Calculated properties

Ag8Al intermetallic (I4/mmm, tetragonal); r²SCAN; E_form -0.02 eV/atom
titanium gallium carbide Ti2GaC (R3m, rhombohedral); LDA; E_form -0.83 eV/atom
potassium titanium hydride K2TiH5 (P4/mmm, tetragonal); GGA-PBEsol; E_form -0.13 eV/atom
BiSbSTe2 (Cm); rVV10; E_form -0.24 eV/atom
Ag2Al intermetallic (Cm, monoclinic); HSE06; E_form -0.07 eV/atom
As2 Ba1 O8 Ti1 (P-3, trigonal); MS0; E_form -2.27 eV/atom
Ag2 Cd1 Ge1 Se4 (I-4, tetragonal); r²SCAN; E_form -0.38 eV/atom
Ga7 P4 Sb3 (R3m, rhombohedral); WC (remark: doubtful: it includes the strain energy of another functional's geometry); E_form -0.19 eV/atom
Ti2CuAl5 (Cmmm); MS2 (remark: doubtful: it includes the strain energy of another functional's geometry); E_form -0.43 eV/atom
Hf2In intermetallic (P63/mmc, hexagonal); LDA; E_form -0.20 eV/atom
ordered Zr0.5Ti0.5Ge0.5Si1.5 (C2, monoclinic); HSE06; E_form -0.52 eV/atom
Ge1 Mo1 Si3 V1 (Cm, monoclinic); r²SCAN; E_form -0.33 eV/atom
ZnPbAsSb (Cc); r²SCAN; E_form -0.07 eV/atom
yttrium palladium zinc oxide Y2PdZnO6 (R-3, rhombohedral); MACE-MPA-0 (machine-learned potential); E_form -2.26 eV/atom
V2Ir3Sn (P4/mmm); vdW-DF2; E_form -0.23 eV/atom
NaLi2BiBr6 (R3); PET-OMat-S (machine-learned potential); E_form -1.36 eV/atom
TaW2 (Cmmm); r2SCAN+D3(BJ); E_form -0.10 eV/atom
NbAu4 (I4/m); PET-OMat-S (machine-learned potential); E_form -0.05 eV/atom
potassium cadmium titanium oxide K2CdTiO4 (I-4, tetragonal); r²SCAN; E_form -2.26 eV/atom
Al3 Ga4 N5 P2 (Cm, monoclinic); HSE06 (remark: doubtful: it includes the strain energy of another functional's geometry); E_form -0.60 eV/atom
PtPd2Al intermetallic (Fmmm, orthorhombic); r²SCAN; E_form -0.68 eV/atom
As1 O6 Pb1 V1 (P312, trigonal); RPA@r2SCAN; E_form -1.77 eV/atom
ordered Ti0.5Hf0.5N (R-3m, rhombohedral); LDA; E_form -2.18 eV/atom
BaCaZn2Al2 (P-3m1); r²SCAN; E_form -0.30 eV/atom